DFT results

crystal & symmetry & case & functional & remark & result \\
\hline
Au2HgGeTe4 & I-42m & +1% uniaxial strain along [100] & HSE06 hybrid DFT & - & atomic volume 31.6 Å^3/atom \\
Zr3SnSe8 & R-3m & - & rev-vdW-DF2 & - & average DOS within approximately ±0.4 eV of the Fermi level 0.233 states/eV per atom \\
Nb$_{2}$V & I4/mmm, #139 & - & DFT (PBEsol) & - & bulk modulus 184 GPa \\
SrZrP2O8 & C2/m & - & DFT (PBEsol) & - & bulk modulus 63 GPa \\
Ta$_{2}$HfCN$_{2}$ & I4mm, #107 & - & HSE12s+SOC & - & computed energy band gap 0.00 eV \\
BaBe2P2 & I4/mmm & - & SCAN & - & atomic volume 18.0 Å^3/atom \\
MoRu$_{2}$Nb$_{3}$ & Amm2, #38 & - & r2SCAN meta-GGA & - & λ$_{e}$-ph 0.646; electron mean free path at 300 K 3.914 nm \\
MgIn2SeS3 & P1 & +1.2% uniaxial strain along [100] & DFT (PBEsol) & - & lowest zone-center optical phonon frequency (negative if imaginary) 74.77 cm⁻¹; ⟨ε$_{∞}$⟩ 5.896; orientationally averaged refractive index in the long-wavelength limit 2.428 \\
MoN$_{2}$ & P$\bar{6}$m2, #187 & (0001) plane strained biaxially by -3%, remaining dimensions unchanged & DFT (PBEsol) & - & lowest zone-center optical phonon frequency (negative if imaginary) 615.1 cm⁻¹ \\
CsWBr6 & R-3m & - & SevenNet-l3i5 (machine-learned potential) & without LO-TO splitting & top zone-centre optical mode 211 cm⁻¹ \\
Sn2S3 & R-3m & - & r2SCAN+rVV10 & - & average DOS within approximately ±0.2 eV of the Fermi level 0.238 states/eV per atom \\
MgAu5Al & P4/mmm & - & DFT-LDA & - & computed energy band gap 0.00 eV \\